DFT results

When Ag1 Ni1 O2 (space group C2/m, no. 12) is calculated with r2SCAN meta-GGA, the bulk modulus B_0 is 159 GPa.

When As2 Ga1 In1 (space group P-42c, no. 112) is calculated with r2SCAN+rVV10, the bulk modulus B_0 is 67 GPa.

We ran r2SCAN+rVV10 on Mg3 Te4 Zn1 (space group I-42m, no. 121) and found that its bulk modulus B_0 is 42 GPa.

When Bi1 Ge3 Th4 (space group Pmmm, no. 47) is calculated with r2SCAN+rVV10, the bulk modulus B_0 is 90 GPa.

When O8 Sb1 Zr3 (space group P1, no. 1) is calculated with r2SCAN meta-GGA, the bulk modulus B_0 is 67 GPa.

We ran r2SCAN meta-GGA on Be3 Cu2 Hg2 Si1 Te8 (space group C2, no. 5) and found that its bulk modulus B_0 is 52 GPa.

When As1 Cu1 Ra4 S3 (space group P6_3/mmc, no. 194) is calculated with r2SCAN meta-GGA, the bulk modulus B_0 is 44 GPa.

When CaMo3F20 (space group P-1) is calculated with r2SCAN+U+rVV10, the bulk modulus B_0 is 13 GPa.

We ran r2SCAN meta-GGA on Ge1 Ir1 Mg2 (space group P6_3/mmc, no. 194) and found that its bulk modulus B_0 is 112 GPa.

When LuTc2 Laves phase is calculated with r2SCAN meta-GGA, the bulk modulus B_0 is 190 GPa.

When Ba3Pt2Bi7 (space group P2/m) is calculated with r2SCAN+rVV10, the bulk modulus B_0 is 50 GPa.

When Ca2 Ga3 Pt1 (space group Cm, no. 8) is calculated with r2SCAN meta-GGA, the bulk modulus B_0 is 67 GPa.

We ran r2SCAN+rVV10 on Cd1 Hg2 Te3 (space group Cc, no. 9) and found that its bulk modulus B_0 is 43 GPa.

When Se1 Te1 W1 (space group P2_1/m, no. 11) is calculated with r2SCAN+rVV10, the bulk modulus B_0 is 45 GPa.

When NiNb2O6 (space group Pbcn) is calculated with r2SCAN+U+rVV10, the bulk modulus B_0 is 172 GPa.

When MnPt5 (space group Cmmm) is calculated with r2SCAN meta-GGA, the bulk modulus B_0 is 239 GPa.

We ran r2SCAN+rVV10 on Ba7 O21 Ta6 (space group R-3m, no. 166) and found that its bulk modulus B_0 is 148 GPa.

We ran r2SCAN meta-GGA on TaMo2C3 (space group P-62m) and found that its bulk modulus B_0 is 342 GPa.

We ran r2SCAN meta-GGA on Co2 Hf1 Zn1 (space group Fm-3m, no. 225) and found that its bulk modulus B_0 is 141 GPa.

When Co5 Ni3 (space group Cmmm, no. 65) is calculated with r2SCAN meta-GGA, the bulk modulus B_0 is 219 GPa.

We ran r2SCAN meta-GGA on Ni1 O4 Zn2 (space group C2/m, no. 12) and found that its bulk modulus B_0 is 182 GPa.

When RbHf3N4 (space group P-6m2) is calculated with r2SCAN meta-GGA, the bulk modulus B_0 is 164 GPa.

When Ba1 Se2 Sr3 Te2 (space group P4/nmm, no. 129) is calculated with r2SCAN+rVV10, the bulk modulus B_0 is 39 GPa.

When Ir20 Y23 (space group R-3m, no. 166) is calculated with r2SCAN meta-GGA, the bulk modulus B_0 is 123 GPa.